DFT results

With r²SCAN+rVV10, we obtain for parallel bilayer WSe₂ on the sliding pathway with initial state AbA BcB and final state AbA CaC (P = 4 GPa along the layer normal, ABC notation starting at the bottom, uppercase for anion sites) (remark: not checked against measurements) a monolayer 2D elastic constant C11 of 132.2 N/m and a monolayer 2D elastic constant C12 of 25.9 N/m.
With DFT-LDA, we obtain for parallel bilayer MoS₂ on the sliding pathway with initial state AbA BcB and final state AbA CaC (ε_xx = ε_yy = -2%, atomic planes listed from the bottom, A/B/C for anions and a/b/c for cations) (remark: not checked against measurements) a monolayer 2D elastic constant C11 of 169.5 N/m and a monolayer 2D elastic constant C12 of 37.0 N/m.
With DFT-LDA, we obtain for an antiparallel bilayer of SnS2 sliding from AbC AcB to AbC BaC stacking (sites lettered from the bottom, anions in capitals) (remark: not checked against measurements) a monolayer 2D elastic constant C11 of 77.5 N/m and a monolayer 2D elastic constant C12 of 18.6 N/m.
With DFT-LDA, we obtain for an α-In₂Se₃/α-In₂Se₃ bilayer (top layer fourfold side up, bottom layer fourfold side down) undergoing interlayer translation from AbBcA BaCcB to AbBcA CbAaC (ε_xx = ε_yy = -2%, atomic planes listed from the bottom, A/B/C for anions and a/b/c for cations) (remark: not checked against measurements) a monolayer 2D elastic constant C11 of 81.7 N/m and a monolayer 2D elastic constant C12 of 34.3 N/m.